At the r2SCAN level, Pd14TaMg in P4/mmm, No. 123 shows a small-sphere absorption in water over the 400–700 nm range of 13 μm²/μm³ and a small-sphere absorption in water over the 700–1350 nm range of 3.9 μm²/μm³.

At the r2SCAN level, In2Pd2TiHfLi2 in P-4m2, No. 115 shows an average partial charge on lithium by Bader partitioning of 0.83 e, an average partial charge on hafnium by Bader partitioning of 1.43 e, an average partial charge on titanium by Bader partitioning of 1.27 e, an average partial charge on palladium by Bader partitioning of -1.78 e and an average partial charge on indium by Bader partitioning of -0.40 e.

According to r2SCAN, CmAsO3 in P2_1/m, No. 11 has a hull distance of 7 meV per atom, an E_coh per atom of 5.52 eV atom⁻¹, a mass density of 9.17 g/cm3, a net magnetic moment of 0.00 μB per formula unit and a SOC-corrected formation energy of -2.462 eV atom⁻¹.

According to r²SCAN+U+rVV10, WCs3Cl8 in Cmc2_1, No. 36 has a total magnetic moment per atom of 0.08 μB per atom.

According to r2SCAN, PdMg2H4 in C2/c, No. 15 has a valence-band separation Ev1 − Ev2 of 0.07 eV.

At the r2SCAN level, ZnLi2NaF6 in C2/c, No. 15 shows a sodium electric field gradient (Vzz) of 0.89 ×10²¹ V/m², an asymmetry parameter of the electric field gradient at Na of 0.15, a size of the Na NMR quadrupolar coupling CQ of 2.24 MHz, a frequency of the uppermost Na NQR line of 1.13 MHz, a lithium electric field gradient (Vzz) of 0.096 ×10²¹ V/m² and an asymmetry parameter of the electric field gradient at Li of 0.28.

According to r²SCAN+U+rVV10, Ti2NaRb3Cl9 in Cm, No. 8 has a total magnetic moment per atom of 0.20 μB per atom.

According to r²SCAN+U, HfMnBa2O6 in Fm-3m, No. 225 has an absolute value of the spin moment μS at the Mn site (SOC included) of 2.64 μ_B.